Simulation summary

With PBEsol+SOC, we obtain for CrMo2Co5 (Cmmm) a computed VBM–CBM gap of 0.0 eV.
Calculations on a thin (100)-oriented layer of Zr2Ni2Sb (~10 Å thick, indexed on the ordered crystal's axes, outermost Ni replaced by Co) with PBEsol+DMFT yield a largest paramagnetic-state d-shell local moment at long times of 0.184 μB, a largest instantaneous d-shell moment m_inst of 1.445 μB and a mass enhancement m*/m of 1.148.
With r²SCAN, we obtain for a V_Zn^× center in NiCu6Zn (P4/mmm) (32-atom host supercell) an average outward relaxation of the first-neighbor shell around the defect of -0.039 Å and a largest host-atom relaxation distance of 0.055 Å.
With HSE06, we obtain for a Sn_Mg center (next to 3 Mg, 1 Pd and 3 Rh) in Mg6Rh2Pd (P-3m1) (1/24 substitution) a substitution energy of -0.2 eV.
With HSE06, we obtain for a Ca3Mg2In3(010) slab (Immm) (thickness t = 4.9 Å) (remark: doubtful: it includes the strain energy of another functional's geometry) a specific surface energy of 0.5 J m-2.
With rVV10, we obtain for an Au_As^× center in AuAsTe (Pca21) (24-site supercell, all Δμ = 0 relative to the elemental phases) a ΔEf of 1.0 eV.
Calculations on a Ga6P5As(10-10) slab (P31m) (thickness t = 17.4 Å) with HSE06 yield a ⟨dNN⟩ of 2.352 Å, a slab thickness between the outermost nuclei of 15.88 Å and a shortest interatomic distance of 2.294 Å.
Calculations on Cu substituting for Ni in CoNi2Al4 (R-3m) (1 in 8) with HSE06 yield a density of states within about 0.4 eV of the Fermi energy of 0.195 states/eV per atom.
With HSE06, we obtain for a ScCuSe2(110) slab (C2/m) (thickness t = 11.1 Å) a ⟨dNN⟩ of 2.442 Å, a slab thickness between the outermost nuclei of 10.54 Å and a shortest interatomic distance of 2.359 Å.
With PBEsol, we obtain for a V_Ga^× center in InGaAl2N4 (P-42c) (32-site supercell, all Δμ = 0 relative to the elemental phases) a ΔEf of 7.3 eV.
With HSE06, we obtain for CdMg2S2Se (Cm) a conduction-band effective mass of 0.21 m₀.
With LC-ωPBE, we obtain for a Co_Au^× center in AuCoO2 (P63/mmc) (32-atom host supercell) (remark: doubtful) a computed largest eigenvalue gap in the neighborhood of the Fermi level of 0.209 eV, a computed occupied-unoccupied gap of 0.000 eV and a largest single-site spin moment (m_max) of 1.960 μB.
With r²SCAN, we obtain for a PdAsO4(110) slab (I41md) (thickness t = 9.2 Å) a specific surface energy of 0.3 J m-2.
With PBEsol, we obtain for CdHg2Zn2Se5 (R3m) a formation energy from the elements of -0.4 eV atom⁻¹.
Calculations on a S_Pt^× center (site 2 of 3) in VPt3SSe7 (Pm) (24-atom host supercell) with PBEsol+DMFT yield a largest paramagnetic-state d-shell local moment at long times of 1.585 μB and a largest instantaneous d-shell moment m_inst of 2.255 μB.
Calculations on Cu3Au-type Mg3In with r²SCAN yield a bulk elastic modulus of 46 GPa.
Calculations on Hf3O (R-3c) with r²SCAN yield a computed VBM–CBM gap of 0.0 eV.
Calculations on wadsleyite (Mg2SiO4) (Imma) with HSE06 yield a computed largest eigenvalue gap in the neighborhood of the Fermi level of 6.658 eV and a computed occupied-unoccupied gap of 6.658 eV. When Mg2SiO4 (forsterite, Pnma) is measured, the band gap is 8.7 eV (300 K, normal-incidence specular reflectance).
Calculations on a ZrTiN(001) slab (C2/m) (thickness t = 9.9 Å) with r2SCAN+SOC yield a WF of 3.8 eV.
With PET-OMAD-S (machine-learned potential), we obtain for Mg3Ga (R-3m) a V/N of 20 Å^3/atom.
Calculations on a Sr2PtH6(110) slab (Cmce) (thickness t = 5.1 Å) with HSE06 yield a specific surface energy of 0.6 J m-2.
Calculations on a Sn_Ti center (site 1 of 2) in Ti3C2O (C2/m) (1/18 substitution) with PBEsol yield a substitution energy of 6.0 eV.
Calculations on ordered GaSe0.5S0.5 (Cm) with HSE06+D3(BJ) yield a formation energy from the elements of -0.8 eV atom⁻¹.
Calculations on Mg4Pd5Au (P4/mmm) with PBEsol yield a V/N of 16 Å^3/atom.